Simulation summary

When an ordered alloy with La substituting for 1 of 16 Cu atoms in Cu (Fm-3m) (Cu15La (neutral, Im-3m), loaded in tension along [110] with the transverse and shear stresses relaxed) is calculated with r²SCAN, the transverse strain (perpendicular to the load and to [001], at 1% tensile strain) is 0.2 %, the transverse strain (perpendicular to the load and to [001], at 2.5% tensile strain) is 0.5 %, the transverse strain (perpendicular to the load and to [001], at 3.8% tensile strain) is 0.8 %, the transverse strain (perpendicular to the load and to [001], at 4.4% tensile strain) is 1.0 %, the transverse strain (perpendicular to the load and to [001], at 5% tensile strain) is 1.1 % and the transverse strain (perpendicular to the load and to [001], at 5.6% tensile strain) is 1.3 %. When hexagonal MoS2 (P6_3/mmc) (2H polytype, [10-10] uniaxial tension, all other stress components zero) is calculated with r2SCAN+rVV10, the transverse strain (perpendicular to the load and to [-12-10], at 1% tensile strain) is -0.1 %, the transverse strain (perpendicular to the load and to [-12-10], at 2.5% tensile strain) is -0.4 %, the transverse strain (perpendicular to the load and to [-12-10], at 5% tensile strain) is -0.9 %, the transverse strain (perpendicular to the load and to [-12-10], at 7.5% tensile strain) is -1.4 %, the transverse strain (perpendicular to the load and to [-12-10], at 10% tensile strain) is -1.8 % and the transverse strain (perpendicular to the load and to [-12-10], at 12.5% tensile strain) is -2.1 %. When cubic ZrN (Fm-3m) (under uniaxial tension along [111], all other stress components relaxed) is calculated with r²SCAN (remark: past the first instability in r2SCAN), the transverse strain (perpendicular to the load and to [1-10], at 50% tensile strain) is -5.1 %. We ran r²SCAN on cubic InAs (F-43m) ([110] compression with full transverse and shear relaxation) and found that its transverse strain (perpendicular to the load and to [001], at 0.8% compressive strain) is 0.0 %, its transverse strain (perpendicular to the load and to [001], at 2% compressive strain) is 0.0 %, its transverse strain (perpendicular to the load and to [001], at 4% compressive strain) is 0.1 %, its transverse strain (perpendicular to the load and to [001], at 6% compressive strain) is 0.1 %, its transverse strain (perpendicular to the load and to [001], at 8% compressive strain) is 0.2 % and its transverse strain (perpendicular to the load and to [001], at 10% compressive strain) is 0.3 %. We ran r²SCAN on an ordered alloy with Sn substituting for 1 of 8 Ga atoms in GaAs (F-43m) (cell formula Ga7SnAs8, SG F-43m, charge 0, tensile axis [111], other σij = 0) and found that its transverse strain (along [1-10], at 15% tensile strain) is -2.3 %, its transverse strain (along [1-10], at 16.4% tensile strain) is -2.4 %, its transverse strain (along [1-10], at 17.5% tensile strain) is -2.4 %, its transverse strain (along [1-10], at 18.1% tensile strain) is -2.4 %, its transverse strain (along [1-10], at 18.8% tensile strain) is -2.4 % and its transverse strain (along [1-10], at 20% tensile strain) is -2.4 %. We ran r²SCAN on an ordered alloy with Cu substituting for 1 of 8 Ti atoms in TiN (Fm-3m) (cell formula Ti7CuN8, SG R3m, charge 0, tensile axis [100], other σij = 0) (remark: the cell distorts with no load, and only one orientation of that was followed) and found that its transverse strain (perpendicular to the load and to [011], at 1% tensile strain) is -0.3 %, its transverse strain (perpendicular to the load and to [011], at 2.5% tensile strain) is -0.7 %, its transverse strain (perpendicular to the load and to [011], at 5% tensile strain) is -1.2 %, its transverse strain (perpendicular to the load and to [011], at 6.2% tensile strain) is -1.4 %, its transverse strain (perpendicular to the load and to [011], at 7.5% tensile strain) is -1.6 % and its transverse strain (perpendicular to the load and to [011], at 8.8% tensile strain) is -1.8 %. We ran r²SCAN on cubic NiAl (Pm-3m) (under uniaxial tension along [221], all other stress components relaxed) and found that its transverse strain (perpendicular to the load and to [1-10], at 1% tensile strain) is -0.5 %, its transverse strain (perpendicular to the load and to [1-10], at 2.5% tensile strain) is -1.3 %, its transverse strain (perpendicular to the load and to [1-10], at 5% tensile strain) is -2.4 % and its transverse strain (perpendicular to the load and to [1-10], at 7.5% tensile strain) is -3.3 %. When an ordered alloy with Mg substituting for 1 of 8 In atoms in InP (F-43m) (cell formula In7MgP8, SG F-43m, charge 0, tensile axis [111], other σij = 0) is calculated with r²SCAN, the transverse strain (perpendicular to the load and to [1-10], at 15% tensile strain) is -2.8 %, the transverse strain (perpendicular to the load and to [1-10], at 16.6% tensile strain) is -2.8 %, the transverse strain (perpendicular to the load and to [1-10], at 17.5% tensile strain) is -2.8 %, the transverse strain (perpendicular to the load and to [1-10], at 18.1% tensile strain) is -2.8 %, the transverse strain (perpendicular to the load and to [1-10], at 18.8% tensile strain) is -2.7 % and the transverse strain (perpendicular to the load and to [1-10], at 20% tensile strain) is -2.3 %. When hexagonal WC (P-6m2) (WC-type, [0001] tension under a constant hydrostatic pressure of 8 GPa, other stress components relaxed, stress and strain relative to the hydrostatic state) is calculated with r²SCAN (remark: past the first instability in r2SCAN), the transverse strain (perpendicular to the load and to [2-1-10], at 15% tensile strain) is -2.3 %, the transverse strain (perpendicular to the load and to [2-1-10], at 17.5% tensile strain) is -2.6 %, the transverse strain (perpendicular to the load and to [2-1-10], at 20% tensile strain) is -2.9 %, the transverse strain (perpendicular to the load and to [2-1-10], at 22.5% tensile strain) is -3.4 %, the transverse strain (perpendicular to the load and to [2-1-10], at 25% tensile strain) is -3.8 % and the transverse strain (perpendicular to the load and to [2-1-10], at 27.5% tensile strain) is -4.2 %. When an ordered alloy with Rh substituting for 1 of 16 W atoms in W (Im-3m) (neutral W15Rh supercell, space group Pm-3m, uniaxial tension along [100], transverse stresses relaxed) is calculated with r²SCAN, the transverse strain (perpendicular to the load and to [010], at 1% tensile strain) is -0.3 %, the transverse strain (perpendicular to the load and to [010], at 2.5% tensile strain) is -0.7 %, the transverse strain (perpendicular to the load and to [010], at 5% tensile strain) is -1.5 %, the transverse strain (perpendicular to the load and to [010], at 7.5% tensile strain) is -2.2 %, the transverse strain (perpendicular to the load and to [010], at 10% tensile strain) is -3.0 % and the transverse strain (perpendicular to the load and to [010], at 12.5% tensile strain) is -3.9 %. We ran r²SCAN on an ordered alloy with Al substituting for 1 of 16 Ge atoms in Ge (Fd-3m) (cell formula Ge15Al, SG F-43m, charge 0, tensile axis [111], other σij = 0) and found that its transverse strain (along [1-10], at 15% tensile strain) is -1.8 %, its transverse strain (along [1-10], at 17.5% tensile strain) is -1.8 %, its transverse strain (along [1-10], at 18.6% tensile strain) is -2.0 %, its transverse strain (along [1-10], at 20% tensile strain) is -2.0 % and its transverse strain (along [1-10], at 22.5% tensile strain) is -2.4 %. When orthorhombic Si2N2O (Cmc2_1) (sinoite structure, axes c < b < a, uniaxial tension along [010], other stresses relaxed) is calculated with r²SCAN, the transverse strain (along [100], at 1% tensile strain) is -0.2 %, the transverse strain (along [100], at 2.5% tensile strain) is -0.6 %, the transverse strain (along [100], at 5% tensile strain) is -1.3 %, the transverse strain (along [100], at 7.5% tensile strain) is -2.1 %, the transverse strain (along [100], at 10% tensile strain) is -2.9 % and the transverse strain (along [100], at 12.5% tensile strain) is -3.5 %. When cubic PtAl2 (Fm-3m) (cubic fluorite, compressed along [100] with the remaining strain components free to relax) is calculated with r²SCAN, the transverse strain (along [010], at 0.8% compressive strain) is 0.3 %, the transverse strain (along [010], at 2% compressive strain) is 0.8 %, the transverse strain (along [010], at 4% compressive strain) is 1.5 %, the transverse strain (along [010], at 6% compressive strain) is 2.3 %, the transverse strain (along [010], at 8% compressive strain) is 3.0 % and the transverse strain (along [010], at 10% compressive strain) is 3.8 %.